Crystal; Space group; Method; Result
trigonal Ba2CaO3; P-3m1, #164; r²SCAN; "field gradient Vzz (Ba) -9.75 ×10²¹ V/m²; field gradient's asymmetry (Ba) 0.00; quadrupole coupling size (Ba) 55.6 MHz; highest NQR line (Ba) 27.8 MHz; field gradient Vzz (Ca) 2.44 ×10²¹ V/m²; field gradient's asymmetry (Ca) 0.00"
orthorhombic Pd2Pt5Ga; Pbam, #55; r²SCAN; "colour CIELAB (L*) 86; colour CIELAB (a*) 0.00; colour CIELAB (b*) 4; colour CIELAB (C*) 4"
Sr2BiAs2; P4/mbm; r2SCAN+rVV10; "electrons per atom (filled shells, As 4p) 4.4; band centre from the Fermi level (filled shells, As 4p) -1.50 eV"
hexagonal ErPtSn; P-62m, #189; r²SCAN; formation energy -1.20 eV/atom